DFT results

Task: estimate the HISS result for the (010) facet of Au2RbAsS4 [#23] (11.8 Å film).
Answer: electron affinity 3.5 eV